Simulation summary

Within r²SCAN, La2Rh (space group Pnma) (remark: another defect is cheaper) is found to have a formation energy of the most stable exchange antisite pair of 3.26 eV.

Within r²SCAN, ordered CdTe0.75Se0.25 (space group Pmn2_1) is found to have a formation energy of the most stable exchange antisite pair of 3.83 eV.

GaPaSe4 (space group P4/nbm) (elements: metals) was studied in r²SCAN, where its formation energy of the most stable exchange antisite pair equals 2.58 eV.

Mn2InSbO6 (space group P-1) (elements: metals) was studied in r2SCAN+U, where its formation energy of the most stable exchange antisite pair equals 0.06 eV.

Within r²SCAN, LaSn (space group Cmcm) is found to have a formation energy of the most stable exchange antisite pair of 3.24 eV.

FeCo2Ni2Zn (space group P4/mmm) (elements: metals) was studied in r²SCAN, where its formation energy of the most stable exchange antisite pair equals 0.13 eV.

Fe3GaB4 (space group Pmmm) (elements: metals) was studied in r²SCAN, where its formation energy of the most stable exchange antisite pair equals 2.23 eV.

Within HSE, Mg38GeO40 (space group Cmmm) (elements: metals) is found to have a formation energy of the most stable exchange antisite pair of 0.18 eV.

Ba2BeSb2 (space group Ibam) (elements: metals) was studied in r2SCAN+rVV10 (remark: another defect is cheaper), where its formation energy of the most stable exchange antisite pair equals 3.70 eV.

SrPt4P6 (space group C2/c) (elements: metals) was studied in r²SCAN (remark: another defect is cheaper), where its formation energy of the most stable exchange antisite pair equals 6.28 eV.

Mo4MnSiB2 (space group I4/mcm) (elements: metals) was studied in r²SCAN, where its formation energy of the most stable exchange antisite pair equals 0.60 eV.

PdW4S8 (space group P6_3mc) (elements: metals) was studied in r²SCAN, where its formation energy of the most stable exchange antisite pair equals 6.11 eV.

Within r2SCAN+rVV10, WTeSe (space group P63mc) (elements: metals) is found to have a formation energy of the most stable exchange antisite pair of 6.89 eV.

AuPaN2 (space group R-3m) (elements: metals) was studied in r²SCAN, where its formation energy of the most stable exchange antisite pair equals 5.89 eV.

Within r2SCAN+rVV10, Sb2TeSe2 (space group R-3m) is found to have a formation energy of the most stable exchange antisite pair of 1.26 eV.

Within r²SCAN, BaNdCdPSe2 (space group Cmcm) (elements: metals) is found to have a formation energy of the most stable exchange antisite pair of 1.58 eV.